At the PBEsol ΔSCF on r2SCAN+rVV10 geometries level, an N atom (bonded to 2 C and Al, and to Hf of the surface) of intact adsorbed Al(NMe2)3 on amorphous HfO2 with 6.7 OH per nm² (coverage 0.84 per nm²) (remark: not checked against measurements; one small patch, and a learned potential made the glass; at best metastable, as a reacted form is lower) shows a binding-energy shift of the N 1s photoelectron peak relative to N attached to 2 C and one Al in gaseous tris(dimethylamino)alane of -0.63 eV.